1. Tc$_{2}$O$_{3}$F$_{3}$ in No. 148: r²SCAN states at the Fermi level 0.35 per eV per atom
2. RuRh$_{2}$IrGa$_{4}$ in No. 166: r²SCAN states at the Fermi level 0.18 per eV per atom